First-principles data

formula & symmetry & system & functional & remark & result \\
\hline
TiVF$_{6}$ & P4/mcc & - & r2SCAN+rVV10 & the magnetic order is undecided & magnetization M 0.4 Bohr magnetons per atom \\
MnTaO$_{3}$F & P4$_{1}$ & - & r2SCAN+U & - & volume 12 Å^3/atom \\
MnFeO$_{2}$ & I$\bar{4}$2d & - & r2SCAN+U & - & volume 13 Å^3/atom \\
CaZnAl & P63/mmc & - & r2SCAN meta-GGA & - & density 3.36 g cm⁻³; decomposition energy (negative if stable) 40 meV atom⁻¹; E$_{coh}$ 2.68 eV per atom; density of states at the Fermi energy 0.36 per eV per atom \\
LiNbN$_{2}$ & P6$_{3}$/mmc & - & HSE06 hybrid DFT & - & computed smallest direct band-gap energy E$_{g}$,dir 2.14 eV \\
Na$_{5}$AuSb$_{2}$ & P6$_{3}$/mmc & - & r2SCAN meta-GGA & - & density 3.96 g cm⁻³; decomposition energy (negative if stable) 18 meV atom⁻¹; E$_{coh}$ 2.28 eV per atom \\
AcPtBi & F$\bar{4}$3m & - & r2SCAN+rVV10 & - & magnetization M 0.0 Bohr magnetons per atom \\
Os$_{2}$VGa & Fm$\bar{3}$m & - & DFT (PBE) & - & magnetization M 0.0 Bohr magnetons per atom \\
NaRhGe & P4/nmm & - & r2SCAN meta-GGA & - & density 5.64 g cm⁻³; decomposition energy (negative if stable) -72 meV atom⁻¹; E$_{coh}$ 4.00 eV per atom; density of states at the Fermi energy 0.18 per eV per atom \\
TlCrO3 & R3c & - & r2SCAN meta-GGA & - & density 9.05 g cm⁻³; decomposition energy (negative if stable) 151 meV atom⁻¹; E$_{coh}$ 4.40 eV per atom \\
NaScSe$_{2}$ & Cmmm & - & r2SCAN meta-GGA & - & weight loss as selenium in the first decomposition step 17.5 % \\
Li$_{2}$VCl$_{4}$ & Imma & - & a test of r2SCAN+U+rVV10's magnetic order (no splitting calculated) & - & average altermagnetic splitting ⟨ΔE⟩ from HSE06 0.000 eV \\
RaIn2Te4 & Cccm & - & r2SCAN meta-GGA & - & volume 41 Å^3/atom \\
MgRu$_{2}$Sb & P6$_{3}$/mmc & - & r2SCAN meta-GGA & - & heat of formation 0.0 eV per atom \\
Y$_{2}$BeO$_{4}$ & Pnma & - & r2SCAN meta-GGA & - & heat of formation -3.6 eV per atom \\
Y$_{3}$GaO$_{6}$ & Cmc2$_{1}$ & - & r2SCAN meta-GGA & - & volume 13 Å^3/atom \\
GdNiP & I4$_{1}$md & - & r2SCAN meta-GGA & - & volume 17 Å^3/atom \\
BaCaBe4P4 & Cmmm & - & r2SCAN meta-GGA & - & heat of formation -0.8 eV per atom \\
ordered Mg$_{0.75}$Zn$_{0.25}$Ag & I4/mmm & - & r2SCAN meta-GGA & - & compression modulus 78 GPa \\
KLiMg$_{2}$P$_{2}$ & P4/nmm & - & r2SCANh & - & magnetization M 0.0 Bohr magnetons per atom \\
Cs2TeF6 & Fm-3m & - & r2SCAN meta-GGA & - & rigidity modulus 5 GPa; elastic modulus 14 GPa \\
Sr2BN2Br & R-3m & - & r2SCAN meta-GGA & - & volume 22 Å^3/atom \\
KCoMn$_{2}$O$_{6}$ & P6$_{3}$/mcm & - & r2SCAN meta-GGA & - & volume 13 Å^3/atom \\
InGaO$_{3}$ & R3c & no spin & r2SCAN+U & - & density 7.03 g cm⁻³ \\
TiGaAlGe & I$\bar{4}$m2 & - & r2SCAN meta-GGA & - & heat of formation -0.4 eV per atom \\
Y$_{2}$B$_{3}$C$_{2}$ & Cmmm & - & DFT (PBE) & - & magnetization M 0.0 Bohr magnetons per atom \\
ThPtGe & P6$_{3}$mc & - & DFT (PBEsol) & - & heat of formation -1.1 eV per atom \\
AuVF6 & P2/m & - & r2SCAN+U & - & computed smallest direct band-gap energy E$_{g}$,dir 0.79 eV \\
orthorhombic Pd2TbGe & Pnma & - & DFT (PBE) & - & compression modulus 117 GPa \\
CuInSiTe$_{4}$ & I$\bar{4}$ & - & r2SCAN+rVV10 & - & density 5.51 g cm⁻³; decomposition energy (negative if stable) 18 meV atom⁻¹; E$_{coh}$ 3.31 eV per atom \\
Hf2Zr & P6/mmm & - & r2SCAN meta-GGA & - & volume 23 Å^3/atom \\
NaTl3F6 & Fm-3m & - & r2SCAN meta-GGA & - & magnetization M 0.0 Bohr magnetons per atom \\